{"compound": "hexagonal HfTa6P4", "space_group": "P-6m2, hexagonal", "method": "GGA-PBEsol", "E_form [eV/atom]": -0.79}
{"compound": "C14H4Cl6N4", "space_group": "P-1", "method": "HSE06+D3(BJ)", "E_form [eV/atom]": -0.01}
{"compound": "orthorhombic CoTaNbSb3", "space_group": "I2_12_12_1, orthorhombic", "method": "GGA-PBEsol", "E_form [eV/atom]": -0.10}
{"compound": "LiCd2ScTe4", "space_group": "I-42m", "method": "HSE", "remark": "doubtful: it includes the strain energy of another functional's geometry", "E_form [eV/atom]": -0.88}
{"compound": "MnPdN2", "space_group": "I-42d", "method": "RPA@r2SCAN", "E_form [eV/atom]": 0.32}
{"compound": "rhombohedral CaSiF6", "space_group": "R-3, rhombohedral", "method": "RPA@r2SCAN", "E_form [eV/atom]": -3.71, "lab value": "CaSiF6 (tetragonal): formation enthalpy -3.659 eV/atom (298.15 K)"}
{"compound": "orthorhombic Sr2Ni4Mg3Zn3", "space_group": "Cmmm, orthorhombic", "method": "GGA-PBEsol", "E_form [eV/atom]": -0.11}
{"compound": "trigonal NaCrS2", "space_group": "P-3m1, trigonal", "method": "r²SCAN", "E_form [eV/atom]": -1.28}
{"compound": "half-Heusler HfPtPb", "method": "vdW-DF3-opt2", "E_form [eV/atom]": -0.67}
{"compound": "kesterite Cu2CdSnSe4", "method": "HSE", "E_form [eV/atom]": -0.50}
{"compound": "hexagonal MoNi7", "space_group": "P-6m2, hexagonal", "method": "GGA-PBEsol", "E_form [eV/atom]": -0.01}
{"compound": "rhombohedral SrLa2PbO6", "space_group": "R-3, rhombohedral", "method": "r²SCAN", "E_form [eV/atom]": -2.79}
{"compound": "tetragonal TiGeO4", "space_group": "I-4m2, tetragonal", "method": "LAK", "remark": "doubtful: it includes the strain energy of another functional's geometry", "E_form [eV/atom]": -2.59}
{"compound": "D03 Fe3Ga", "method": "RPA@PBEsol", "remark": "doubtful: it includes the strain energy of another functional's geometry", "E_form [eV/atom]": -0.11}
{"compound": "cubic Ir3Ga", "space_group": "Fm-3m, cubic", "method": "PET-OMat-S (machine-learned potential)", "E_form [eV/atom]": 0.19}
{"compound": "Hf4ZrS9Te", "space_group": "P3m1", "method": "rev-vdW-DF2", "E_form [eV/atom]": -1.63}
{"compound": "HgSnBi", "space_group": "I4mm", "method": "MACE-MPA-0 (machine-learned potential)", "E_form [eV/atom]": 0.06}
{"compound": "monoclinic C13H10N4S5", "space_group": "C2, monoclinic", "method": "r2SCAN+D3(BJ)", "E_form [eV/atom]": 0.10}
{"compound": "VNi3Se4", "space_group": "Imm2", "method": "r²SCAN", "E_form [eV/atom]": -0.46}
{"compound": "Hf3Sn2", "space_group": "P4/mbm", "method": "optB88-vdW", "E_form [eV/atom]": -0.17}
{"compound": "trigonal CdB2C8N8", "space_group": "P-3m1, trigonal", "method": "rev-vdW-DF2", "E_form [eV/atom]": 0.22}
{"compound": "SrIr3Ga2", "space_group": "P6/mmm", "method": "SevenNet-0 (machine-learned potential)", "E_form [eV/atom]": -0.49}
{"compound": "triclinic MgGaF5", "space_group": "P-1, triclinic", "method": "LDA", "remark": "doubtful: it includes the strain energy of another functional's geometry", "E_form [eV/atom]": -3.03}
{"compound": "LaCeCu2Sn2", "space_group": "P-6m2", "method": "MACE-MPA-0 (machine-learned potential)", "E_form [eV/atom]": -0.54}
{"compound": "Ni12SnSi3", "space_group": "P4/mmm", "method": "SevenNet-0 (machine-learned potential)", "E_form [eV/atom]": -0.38}
{"compound": "Ni5Au3", "space_group": "Cmmm", "method": "LDA", "remark": "doubtful: it includes the strain energy of another functional's geometry", "E_form [eV/atom]": 0.13}
{"compound": "monoclinic HgSnAs", "space_group": "C2, monoclinic", "method": "OFR2", "E_form [eV/atom]": 0.09}
{"compound": "rhombohedral Au2CuIn4", "space_group": "R-3m, rhombohedral", "method": "PET-OMat-S (machine-learned potential)", "E_form [eV/atom]": -0.17}
{"compound": "tetragonal Na2TlNbO4", "space_group": "I-42m, tetragonal", "method": "RPA@r2SCAN", "E_form [eV/atom]": -2.11}
{"compound": "rhombohedral InSc4N5", "space_group": "R-3m, rhombohedral", "method": "GGA-PBEsol", "E_form [eV/atom]": -1.62}
{"compound": "Sr3Tl", "space_group": "P4/mmm", "method": "r2SCAN+D3(BJ)", "remark": "doubtful: it includes the strain energy of another functional's geometry", "E_form [eV/atom]": -0.28}
{"compound": "HfSnPt2Te8", "space_group": "C2/m", "method": "LDA", "remark": "doubtful: it includes the strain energy of another functional's geometry", "E_form [eV/atom]": -0.36}